DFT results

Q: What does ωB97M-V/SMD//B3LYP-D4 give for the aqueous cleavage of the Si-O bond of SiH3-OSiH3 (a cluster model of hydrogen silsesquioxane) by F⁻ (3 further explicit waters, etchant at 1 mol/L, associative path) (remark: this method missed its lab check)?
A: The electronic energy of the reactant complex relative to the separated reactants is -19.2 kJ/mol, the electronic energy of the intermediate relative to the separated reactants (adduct) is -44.3 kJ/mol and the electronic energy of the product complex relative to the separated reactants is -28.3 kJ/mol.

Q: What does DFT-LDA give for Mg and Zr co-doped wurtzite AlN (16.7% and 16.7% of cation sites, respectively) (stress-free, one quasi-random Al32Mg8Zr8N48 cell)?
A: The longitudinal sound speed along c at open circuit is 8.49 km/s.

Q: What does r2SCAN+rVV10 give for a free-standing (001) slab of nonpolar orthorhombic (Pbcn) Hf0.5Zr0.5O2 with 6 cation layers (indexed on a 5.0 × 5.7 × 5.2 Å cell, Hf and Zr in alternate planes, with 1 H2O taken up on each face per 28 Å² cell) (remark: not checked against measurements)?
A: The change from the bulk in the spacing between cation layers 1 and 2 (counted from the surface, mean of both faces) is 1.0 %, the change from the bulk in the spacing between cation layers 2 and 3 (counted from the surface, mean of both faces) is 0.0 % and the change from the bulk in the spacing between cation layers 3 and 4 (counted from the surface, mean of both faces) is 0.1 %.

Q: What does LAK on r2SCAN geometries give for an O atom (bonded to 3 In and 1 Ga; 3.17 Å from the defect) at interstitial H (charge +1; as a hydroxyl; nearest metals In at 2.7 Å, In at 2.8 Å, In at 2.8 Å, In at 3.0 Å and In at 3.0 Å) in a-InGaO (In:Ga = 3:1) (remark: such values missed their lab check; a learned potential made the glass; includes a lasting rearrangement of the glass)?
A: The quadrupole coupling C_Q of ¹⁷O is 2.73 MHz.

Q: What does DFT (r2SCAN) give for a Ga atom (neighbours O at 1.87, 1.88, 1.89, 1.96 and 1.98 Å; nearest metal Zn at 2.82 Å; 4.97 Å from the defect) at an O vacancy (charge +1; the missing O was bonded to 2 Ga and 2 Zn; nearest metals Ga at 1.8 Å, Zn at 2.0 Å, Zn at 2.3 Å, Ga at 2.4 Å and Ga at 3.6 Å) in melt-quenched amorphous InGaZnO4 (quench rate 3 K/ps) (remark: not checked against measurements; a learned potential made the glass; this method's Ga and In couplings were 30 to 70% too small in two measured radicals; the isotropic part lacks core polarization; this form is never the stable one in HSE06)?
A: The isotropic ⁶⁹Ga hyperfine coupling is 62.7 MHz, the principal ⁶⁹Ga hyperfine value (smallest in size) is 58.7 MHz, the principal ⁶⁹Ga hyperfine value (middle in size) is 59.6 MHz and the principal ⁶⁹Ga hyperfine value (largest in size) is 69.9 MHz.

Task: estimate the LAK + Landauer transport result for the Σ11 (113)[1-10] symmetric tilt grain boundary in bcc Ta (remark: the same calculation in r2SCAN missed its lab check).
Answer: specific resistance 0.843 fΩ m², mean electron reflection probability 58.4 % and Landauer conductance per area 0.6918 ×10¹⁵ S/m²

Task: estimate the r2SCAN on r2SCAN+rVV10 geometries result for the reaction B-O + H2 → B-H + H-O of one molecule with one B-O bond in BPSG oxide with atomic ratios B/Si = 3/14 and P/Si = 2/14 (simulation cell Si28B6P4O75) (at one 1.35 Å bond picked as typical, with the attacked B bonded to 3 O, and the leaving O to 1 B and 1 Si at an angle of 142° to the bond) (remark: the same calculation in r2SCAN+rVV10 missed its lab check on reaction energies; the glass is a bond-switching model).
Answer: reaction energy (from the free gas and the empty glass, negative if favourable) 1.01 eV

Q: What does r2SCAN+rVV10 give for the 180° domain wall on (010) in polar orthorhombic (Pca21) Hf0.5Zr0.5O2 (with the tetragonal pattern kept and the polar layers in register, cations ordered in planes that alternate along c)?
A: The mean bond length of Hf (inside a domain) is 2.144 Å, the mean bond length of Zr (inside a domain) is 2.159 Å, the mean bond length of Hf (at the wall) is 2.156 Å, the mean bond length of Zr (at the wall) is 2.182 Å, the mean bond length of Hf (at the moving wall's transition state) is 2.202 Å and the mean bond length of Zr (at the moving wall's transition state) is 2.212 Å.

Task: estimate the r2SCAN-D4//ωB97X-D3(BJ) result for the gas-phase dissociative ionization e⁻ + Mo(cod)(CO)3 → Mo(cod)(CO)2⁺ + CO + 2 e⁻ (cod: 1,5-cyclooctadiene) (remark: not checked against measurements).
Answer: thermochemical threshold energy at 0 K 8.66 eV

Q: What does DFT (r2SCAN) give for the complex formed by O-site N and an interstitial H atom in monoclinic HfO2 (P2_1/c, No. 14) (charge +2, at a 3-fold site of O, C1 symmetry)?
A: The bond length H-N (at the defect) is 1.020 Å, the distance H···O (to the nearest acceptor that the defect's H faces) is 2.118 Å and the net spin moment is 0 μB.

Task: estimate the ωB97X-D3(BJ) result for the transition-state structure for the Si(NH2)3(NHSiCl2(CH2CH2CH3)) + HCl channel of the gas-phase SiCl3(CH2CH2CH3) + Si(NH2)4 reaction (singlet path, step 2 of 2; second reactant: a molecular model of an amino group; surface modeled: silicon nitride).
Answer: H-Cl distance (bond that the reaction forms) 1.63 Å and H-Cl Mayer bond order (bond that the reaction forms) 0.53

Q: What does PBE0-D3(BJ)//ωB97X-D3(BJ) give for the gas-phase dissociative ionization e⁻ + MePO3H2 → CH3P(O)OH + OH⁺ + 2 e⁻ (parent molecule: methylphosphonic acid) (remark: not checked against measurements)?
A: The thermochemical threshold energy at 0 K is 17.88 eV.

Q: What does hybrid DFT (HSE06) give for polar orthorhombic (Pca21) Hf0.5Zr0.5O2 with Lu on 3.12% of the cation sites and Ta on 3.12% of the cation sites (stress-free, one quasi-random Hf15Zr15LuTaO64 cell, single domain, axis 1 the long one and 3 along the polarization as counted from fluorite) (remark: not checked against measurements)?
A: The piezoelectric constant d33 is -1.7 pm/V, the piezoelectric constant d31 is -4.6 pm/V, the piezoelectric constant d32 is -1.8 pm/V, the piezoelectric constant d15 is -3.9 pm/V, the piezoelectric constant d24 is 6.3 pm/V and the piezoelectric constant d33,f of a clamped film (along c) is -3.40 pm/V.

Q: What does harmonic transition-state theory on rev-vdW-DF2 give for the reaction WO2F* → WOF* + O* on W(110) (remark: this method missed its lab check on barriers)?
A: The log10 of the forward rate constant in s⁻¹ (200 °C) is 11.9, the log10 of the forward rate constant in s⁻¹ (300 °C) is 12.0, the log10 of the forward rate constant in s⁻¹ (400 °C) is 12.2 and the log10 of the backward rate constant in s⁻¹ (300 °C, per site at unit coverages) is 6.0.

Task: estimate the PBEsol ΔSCF on r2SCAN+rVV10 geometries result for a Cl atom (in Cl3HfOZn; bonded to Hf; one of 3 alike) of the adsorbed product of the step Zn-O-H* + HfCl4 → Zn-O-HfCl3* + HCl (earlier: ZnMe2 binds at O-H and loses Me as CH4, then H2O replaces the grafted group's Me with OH, releasing CH4) on α-cristobalite SiO2(101) with 4.9 single silanols per nm² (coverage 0.61 per nm²) (remark: not checked against measurements; the product may have lower forms).
Answer: core-level Cl 2p3/2 binding-energy shift (relative to Cl bonded to Hf in gaseous HfCl4) -1.09 eV

Task: estimate the LAK on r2SCAN geometries result for an O atom (bonded to 4 Zn at 1.89 to 2.00 Å) in a-InZnO (In:Zn = 1:1) (defect-free, quenched sample 1) (remark: such values missed their lab check; a learned potential made the glass).
Answer: quadrupole coupling C_Q of ¹⁷O 0.87 MHz

Task: estimate the DFT (PBEsol) result for wurtzite GaN doped with 50% Sc on the cation sites ((0001) film at +2% biaxial strain, one quasi-random Ga24Sc24N48 cell, single domain) (remark: the same calculation in r2SCAN+rVV10 missed its lab check).
Answer: piezoelectric constant d33,f of a clamped film (along its normal) 33.58 pm/V

Q: What does transition-state theory with Eckart tunneling on r2SCAN-D4//ωB97X-D3(BJ) give for the formation of WCl5 and HCl from WCl6 and a free H atom via gas-phase abstraction (remark: not checked against measurements; a lower saddle may exist; strong spin-orbit coupling is left out)?
A: The log10 of the rate constant in cm³ molecule⁻¹ s⁻¹ (100 °C, high-pressure limit) is -8.7, the log10 of the rate constant in cm³ molecule⁻¹ s⁻¹ (200 °C, high-pressure limit) is -8.8, the log10 of the rate constant in cm³ molecule⁻¹ s⁻¹ (300 °C, high-pressure limit) is -8.8 and the log10 of the rate constant in cm³ molecule⁻¹ s⁻¹ (400 °C, high-pressure limit) is -8.8.

Q: What does ωB97X-D3(BJ) give for the gas-phase ligand exchange Al(CH3CH(CH3)O)(CH3)2 + SiH3N(CH3)2 → Al(CH3CH(CH3)O)(N(CH3)2)(CH3) + SiH3CH3?
A: The reaction entropy at 298 K and 1 bar is -32.2 J/(mol K) and the zero-point contribution to the reaction enthalpy is 2.3 kJ/mol.

Task: estimate the r2SCAN+rVV10 result for antipolar orthorhombic (Pbca) ZrO2 with Si on 6.25% of the cation sites (clamped to the polar phase's (001) plane at -3% biaxial strain, in its own lowest orientation, one quasi-random Zr30Si2O64 cell) (remark: not checked against measurements).
Answer: shortest edge of the pseudocubic cell 4.897 Å, middle edge of the pseudocubic cell 5.147 Å and longest edge of the pseudocubic cell 5.245 Å

Task: estimate the DFT (PBEsol) result for La+Nb co-substituted ZrO2 with the tetragonal P42/nmc structure (cation-site fractions: 3.12% La, 3.12% Nb) (stress-free, one quasi-random Zr30LaNbO64 cell) (remark: not checked against measurements).
Answer: computed band gap (counting any defect levels) 3.41 eV

Task: estimate the r2SCAN with semicore states result for an O atom (bonded to 4 In at 2.15 to 2.38 Å) in amorphous indium gallium zinc oxide with an atomic ratio of In:Ga:Zn = 10:1:1 (defect-free, quenched sample 2) (remark: such values missed their lab check; a learned potential made the glass).
Answer: quadrupole coupling C_Q of ¹⁷O 2.77 MHz

Task: estimate the HSE06 on r2SCAN geometries result for an O atom (bonded to 1 Ga and 3 Zn; 3.73 Å from the defect) at interstitial H (charge +1; as a hydroxyl; nearest metals Ga at 2.4 Å, Zn at 2.5 Å, Zn at 2.5 Å, Ga at 2.7 Å and Ga at 2.8 Å) in a-GaZnO (Ga:Zn = 2:1) (remark: such values missed their lab check; a learned potential made the glass).
Answer: quadrupole coupling C_Q of ¹⁷O 2.66 MHz

Q: What does DFT (r2SCAN) give for an unsupported Ø 1.09 nm nanowire with [2-1-10] axial orientation, made of WC (P-6m2, No. 187) (26 atoms per repeat, as W13C13) (remark: magnetic here, unlike the bulk, perhaps spuriously; functionals differ widely on its moments; its moments gain little, and may vanish with more k-points; another spin state competes)?
A: The density of states at the Fermi level is 0.377 states/(eV atom).